The point defect v$_{Al}^{×}$ (site 2 of 2) in ScBiAl$_{2}$O$_{6}$ (space group R3) (40-atom cell, from the pure elements) was studied in WC (remark: doubtful: it includes the strain energy of another functional's geometry), where its defect formation enthalpy ΔH$_{f}$ equals 9.55 eV. The point defect v$_{Ca}^{×}$ in CaAg (space group Cmcm) (24-atom cell, Ag-rich) was studied in DFT-PBEsol, where its defect formation enthalpy ΔH$_{f}$ equals 1.51 eV. Within SevenNet-0 (machine-learned potential), the point defect v$_{N}^{×}$ (next to 5 Mo and 1 Ru) in Mo$_{2}$RuN$_{3}$ (space group Cc) (36-atom cell, from the pure elements) is found to have a defect formation enthalpy ΔH$_{f}$ of 0.51 eV. The point defect v$_{Cu}^{×}$ (site 1 of 2) in MgCu$_{2}$GeTe$_{4}$ (space group I$\bar{4}$) (32-atom cell, from the pure elements) was studied in PBE+D3 (remark: doubtful: it includes the strain energy of another functional's geometry), where its defect formation enthalpy ΔH$_{f}$ equals 0.25 eV. Within DFT-PBEsol, the point defect v$_{O}^{×}$ (next to 2 Ge and 1 Sn) in SnGeO$_{4}$ (space group Cmmm) (24-atom cell, from the pure elements) is found to have a defect formation enthalpy ΔH$_{f}$ of 3.80 eV. The point defect Zn$_{Cd}^{×}$ (site 2 of 2) in CdZn$_{2}$O$_{3}$ (space group Cm) (36-atom cell, from the pure elements) was studied in PET-OMat-S (machine-learned potential), where its defect formation enthalpy ΔH$_{f}$ equals -0.88 eV. The point defect In$_{P}^{×}$ (next to 1 Al and 3 In) in In$_{3}$Al$_{2}$P$_{2}$As$_{3}$ (space group Cm) (30-atom cell, from the pure elements) was studied in DFT-PBE, where its defect formation enthalpy ΔH$_{f}$ equals 2.88 eV. The point defect Li$_{i}^{×}$ in CdHgSSe (space group P3m1) (36-atom cell, from the pure elements) was studied in PET-OMat-S (machine-learned potential), where its defect formation enthalpy ΔH$_{f}$ equals -1.17 eV. A neutral Se vacancy (3-fold site) in BiSbSeTe2 (space group P1) (30-atom cell, from the pure elements) was studied in DFT (LDA), where its defect formation enthalpy ΔH$_{f}$ equals 1.60 eV. Within PET-OMat-S (machine-learned potential), the point defect Cr$_{Si}^{×}$ in CrSi$_{2}$ (chromium disilicide) (space group I4/mmm) (27-atom cell, Cr-rich) is found to have a defect formation enthalpy ΔH$_{f}$ of 1.02 eV. Within DFT-PBEsol, a neutral Cu interstitial in Ge2Si3 (space group P-1) (30-atom cell, Ge-rich) is found to have a defect formation enthalpy ΔH$_{f}$ of 1.49 eV. A neutral O interstitial in CuO (space group P42/mmc) (32-atom cell, O-rich) was studied in DFT-PBE, where its defect formation enthalpy ΔH$_{f}$ equals 1.70 eV. Within DFT (r2SCAN), a neutral Si-on-Sn antisite in GeSiCSn (space group P63mc) (32-atom cell, from the pure elements) is found to have a defect formation enthalpy ΔH$_{f}$ of 0.03 eV. Within optB88-vdW, the point defect v$_{Ge}^{×}$ in stannite copper zinc germanium sulfide (space group I$\bar{4}$2m) (32-atom cell, from the pure elements) (remark: doubtful: it includes the strain energy of another functional's geometry) is found to have a defect formation enthalpy ΔH$_{f}$ of 2.85 eV. Within SevenNet-l3i5 (machine-learned potential), the point defect Al$_{In}^{×}$ (site 2 of 2) in In$_{2}$GaAlP$_{4}$ (space group R3m) (32-atom cell, from the pure elements) is found to have a defect formation enthalpy ΔH$_{f}$ of -0.98 eV. The point defect v$_{Zr}^{×}$ in ZrTiH$_{2}$ (space group Pmmm) (32-atom cell, from the pure elements) was studied in r2SCAN+D3(BJ), where its defect formation enthalpy ΔH$_{f}$ equals 2.77 eV. The point defect Mo$_{W}^{×}$ in TaWMo$_{2}$N$_{4}$ (space group P3m1) (32-atom cell, from the pure elements) was studied in DFT-PBEsol, where its defect formation enthalpy ΔH$_{f}$ equals -0.53 eV. The point defect v$_{B}^{×}$ (site 3 of 3) in MgAl$_{3}$B$_{8}$ (space group Pmmm) (48-atom cell, from the pure elements) was studied in DFT-PBE (remark: doubtful: it includes the strain energy of another functional's geometry), where its defect formation enthalpy ΔH$_{f}$ equals 2.83 eV. A neutral Ir vacancy in a sheet of IrO2 (36-atom cell, O-rich) was studied in SevenNet-l3i5 (machine-learned potential), where its defect formation enthalpy ΔH$_{f}$ equals -1.15 eV. Within DFT (r2SCAN), the point defect H$_{i}^{×}$ in TaNbC$_{2}$ (space group R$\bar{3}$m) (28-atom cell, from the pure elements) (remark: doubtful: it includes the strain energy of another functional's geometry) is found to have a defect formation enthalpy ΔH$_{f}$ of 1.95 eV. The point defect In$_{Ga}^{×}$ (site 2 of 3) in InGa$_{3}$Al$_{2}$P$_{6}$ (space group P3m1) (36-atom cell, from the pure elements) was studied in MACE-MPA-0 (machine-learned potential), where its defect formation enthalpy ΔH$_{f}$ equals 0.49 eV. The point defect v$_{O}^{×}$ (next to 1 O, 2 Si and 1 Sn) in SnGeSi$_{2}$O$_{8}$ (space group Cmmm) (24-atom cell, from the pure elements) was studied in DFT-PBE, where its defect formation enthalpy ΔH$_{f}$ equals 3.42 eV. Within DFT (r2SCAN), the point defect v$_{Au}^{×}$ in beta-Ti$_{3}$Au (space group Pm$\bar{3}$n) (32-atom cell, Au-rich) is found to have a defect formation enthalpy ΔH$_{f}$ of 4.55 eV. Within vdW-DF, the point defect Al$_{Ga}^{×}$ in GaAlN$_{2}$ (space group P3m1) (36-atom cell, from the pure elements) (remark: doubtful: it includes the strain energy of another functional's geometry) is found to have a defect formation enthalpy ΔH$_{f}$ of -2.36 eV. The point defect Se$_{S}^{×}$ in In$_{4}$Se$_{3}$S (space group P3m1) (32-atom cell, from the pure elements) was studied in r2SCAN+rVV10 (remark: doubtful: it includes the strain energy of another functional's geometry), where its defect formation enthalpy ΔH$_{f}$ equals 0.14 eV. The point defect v$_{Y}^{×}$ in B1 yttrium monosulfide (32-atom cell, Y-rich) was studied in DFT (LDA) (remark: doubtful: it includes the strain energy of another functional's geometry), where its defect formation enthalpy ΔH$_{f}$ equals 1.95 eV. The point defect Si$_{i}^{×}$ in FeB-type titanium monosilicide (32-atom cell, Ti-rich) was studied in PET-OMat-S (machine-learned potential), where its defect formation enthalpy ΔH$_{f}$ equals 5.22 eV. Within DFT (r2SCAN), the point defect v$_{Ba}^{×}$ in Ba$_{2}$SrWO$_{6}$ (space group R$\bar{3}$) (30-atom cell, from the pure elements) is found to have a defect formation enthalpy ΔH$_{f}$ of 9.09 eV. A neutral Se interstitial in WMoSe4 (space group C2/m) (24-atom cell, from the pure elements) was studied in DFT (LDA) (remark: doubtful: it includes the strain energy of another functional's geometry), where its defect formation enthalpy ΔH$_{f}$ equals 2.28 eV. The point defect v$_{S}^{×}$ in HfSSe (space group P$\bar{6}$m2) (24-atom cell, from the pure elements) was studied in PBE+D3(BJ), where its defect formation enthalpy ΔH$_{f}$ equals 2.11 eV. Within PET-OMat-S (machine-learned potential), the point defect v$_{Pb}^{×}$ in CaNi$_{4}$PbSi$_{2}$ (space group P$\bar{6}$m2) (32-atom cell, from the pure elements) is found to have a defect formation enthalpy ΔH$_{f}$ of 1.57 eV. The point defect v$_{C}^{×}$ in Ti$_{2}$CN (space group R$\bar{3}$m) (32-atom cell, from the pure elements) was studied in DFT (r2SCAN) (remark: doubtful: it includes the strain energy of another functional's geometry), where its defect formation enthalpy ΔH$_{f}$ equals 1.26 eV.